According to non-SCC DFTB (tight binding), stishovite (SiO2) (space group P42/mnm) (-1% uniaxial strain along [100]) has a strain energy Es of 0.732 meV atom⁻¹ and a uniaxial normal stress (compression negative) of -3.101 GPa.
At the MACE-MPA-0 (machine-learned potential) level, Pb4CdS3Se2 (space group I4mm) (+0.75% biaxial strain in the (110) plane) shows a strain energy Es of 1.032 meV atom⁻¹ and a direction-averaged in-plane stress σip (positive for tension) of 0.789 GPa.
At the AM05 level, NiAs-type MgSe (space group P63/mmc) (+1.5% biaxial strain in the (0001) plane) shows a strain energy Es of 4.043 meV atom⁻¹ and a direction-averaged in-plane stress σip (positive for tension) of 2.038 GPa.
At the mBEEF level, Al3P2Sb (space group P3m1) (-0.8% uniaxial strain along [11-20]) shows a strain energy Es of 0.575 meV atom⁻¹ and a uniaxial normal stress (compression negative) of -0.969 GPa.
According to SCAN+rVV10, Mg2SiO4 (space group Fd-3m) (+3% biaxial strain in the (110) plane, other dimensions held) has a strain energy Es of 23.23 meV atom⁻¹ and a direction-averaged in-plane stress σip (positive for tension) of 12.97 GPa.
According to DFT-r2SCAN, MgCd4Se5 (space group R3m) (+2.4% biaxial strain in the (0001) plane, other dimensions held) has a strain energy Es of 11.43 meV atom⁻¹ and a direction-averaged in-plane stress σip (positive for tension) of 2.557 GPa.
According to MACE-MPA-0 (machine-learned potential), WP2 (space group Cmc2_1, orthorhombic) (-2% isotropic strain within the (100) plane) has a strain energy Es of 15.61 meV atom⁻¹ and a direction-averaged in-plane stress σip (positive for tension) of -8.896 GPa.
At the optB88-vdW level, PtPdSe4 (space group P21/c) (+4.5% biaxial strain in the (001) plane, other dimensions held) shows a strain energy Es of 48.16 meV atom⁻¹ and a direction-averaged in-plane stress σip (positive for tension) of 6.741 GPa.
At the r2SCAN+SOC level, Al2In2NP3 (space group Pmm2, orthorhombic) (uniaxial strain ∥ [010]: -1.5%) shows a strain energy Es of 1.994 meV atom⁻¹ and a uniaxial normal stress (compression negative) of -2.153 GPa.
At the Stillinger-Weber (force field) level, HgZnSeTe (space group P3m1, trigonal) (+3% isotropic strain within the (001) plane) shows a strain energy Es of 12.57 meV atom⁻¹ and a direction-averaged in-plane stress σip (positive for tension) of 2.439 GPa.
At the DFT-PBEsol level, Cd2MgBeTe4 (space group P-42m, tetragonal) (-1.6% isotropic strain within the (001) plane) shows a strain energy Es of 2.494 meV atom⁻¹ and a direction-averaged in-plane stress σip (positive for tension) of -0.830 GPa.
At the DFT-PBEsol level, Zn4BeS4Te (space group R3m, rhombohedral) (uniaxial strain ∥ [11-20]: -1.2%) shows a strain energy Es of 0.822 meV atom⁻¹ and a uniaxial normal stress (compression negative) of -1.115 GPa.
According to PET-OMAD-S (machine-learned potential), Al2Sc5N7 (space group R-3m, rhombohedral) (+1.5% (0001) biaxial strain, out-of-plane dimension fixed) has a strain energy Es of 7.712 meV atom⁻¹ and a direction-averaged in-plane stress σip (positive for tension) of 7.606 GPa.
At the DFT (LDA) level, GaKSe2 (space group C2/c, monoclinic) (+2.4% isotropic strain within the (001) plane) shows a strain energy Es of 3.477 meV atom⁻¹ and a direction-averaged in-plane stress σip (positive for tension) of 0.780 GPa.
According to PET-OMat-S (machine-learned potential), MgZn4S4Se (space group R3m) (+1% biaxial strain in the (0001) plane) has a strain energy Es of 1.705 meV atom⁻¹ and a direction-averaged in-plane stress σip (positive for tension) of 1.246 GPa.
At the PET-MAD-S 1.6 (machine-learned potential) level, MoZnN2 (space group P6_3mc, hexagonal) (+3% isotropic strain within the (10-10) plane) shows a strain energy Es of 32.19 meV atom⁻¹ and a direction-averaged in-plane stress σip (positive for tension) of 15.79 GPa.
At the DFT-PBEsol level, CuPS3 (space group P4_2/mnm, tetragonal) (uniaxial strain ∥ [001]: +2.4%) shows a strain energy Es of 2.107 meV atom⁻¹ and a uniaxial normal stress (compression negative) of 1.417 GPa.
At the DFT-r2SCAN level, Hg3MgSeTe3 (space group R3m, rhombohedral) (+1.6% (0001) biaxial strain, out-of-plane dimension fixed) shows a strain energy Es of 4.982 meV atom⁻¹ and a direction-averaged in-plane stress σip (positive for tension) of 1.433 GPa.
At the DFT-PBEsol level, Al2InYN4 (space group I-4, tetragonal) (+1.5% isotropic strain within the (001) plane) shows a strain energy Es of 1.913 meV atom⁻¹ and a direction-averaged in-plane stress σip (positive for tension) of 1.504 GPa.
At the MACE-MPA-0 (machine-learned potential) level, Sn2HgMgP4 (space group I-4, tetragonal) (uniaxial strain ∥ [001]: -1.6%) shows a strain energy Es of 0.792 meV atom⁻¹ and a uniaxial normal stress (compression negative) of -0.623 GPa.
At the SevenNet-0 (machine-learned potential) level, beta-MoGe2 (uniaxial strain ∥ [001]: -0.8%) shows a strain energy Es of 0.589 meV atom⁻¹ and a uniaxial normal stress (compression negative) of -1.537 GPa.
According to DFT-HSE06, Cu2Ca2AsSb (space group P-6m2, hexagonal) (-2.4% isotropic strain within the (10-10) plane) has a strain energy Es of 10.16 meV atom⁻¹ and a direction-averaged in-plane stress σip (positive for tension) of -3.195 GPa.
According to DFT (LDA), Cd2Zn3S2Se3 (space group Imm2) (-0.75% uniaxial strain along [010]) has a strain energy Es of 0.285 meV atom⁻¹ and a uniaxial normal stress (compression negative) of -0.540 GPa.
According to PET-OMAD-S+D3(BJ) (machine-learned potential), gamma-GaSe (space group R3m) (+3% shear strain between [11-20] and [1-100]) has a strain energy Es of 2.249 meV atom⁻¹ and a shearing stress (τ) of 1.067 GPa.
According to vdW-DF2, chalcopyrite ZnSnAs2 (space group I-42d) (-2.4% uniaxial strain along [001], other dimensions held) has a strain energy Es of 3.548 meV atom⁻¹ and a uniaxial normal stress (compression negative) of -1.607 GPa.
According to DFT (LDA), Si-III (uniaxial strain ∥ [111]: -1.2%) has a strain energy Es of 1.226 meV atom⁻¹ and a uniaxial normal stress (compression negative) of -1.829 GPa.
At the r2SCAN+D3(BJ) level, CdPb2I6 (space group P-31m, trigonal) (-0.75% isotropic strain within the (0001) plane) shows a strain energy Es of 0.506 meV atom⁻¹ and a direction-averaged in-plane stress σip (positive for tension) of -0.265 GPa.
At the WC level, KRbIn2As2O (space group Cm) (+1.5% shear strain between [010] and [100]) shows a strain energy Es of 0.353 meV atom⁻¹ and a shearing stress (τ) of 0.275 GPa.
At the PET-OMat-S (machine-learned potential) level, orthorhombic VInO4 (+0.75% shear, axes [010] and [001]) shows a strain energy Es of 0.121 meV atom⁻¹ and a shearing stress (τ) of 0.340 GPa.
According to DFT-PBEsol, FeRu3Ga12 (space group Amm2) (+1.2% biaxial strain in the (001) plane) has a strain energy Es of 3.469 meV atom⁻¹ and a direction-averaged in-plane stress σip (positive for tension) of 2.696 GPa.
According to SevenNet-0 (machine-learned potential), Ba2SrO3 (space group Immm) (-3% uniaxial strain along [010]) has a strain energy Es of 5.708 meV atom⁻¹ and a uniaxial normal stress (compression negative) of -3.106 GPa.
According to PET-OMAD-S (machine-learned potential), Sn3NiBa (space group I4mm, tetragonal) (-2% isotropic strain within the (001) plane) has a strain energy Es of 6.244 meV atom⁻¹ and a direction-averaged in-plane stress σip (positive for tension) of -2.109 GPa.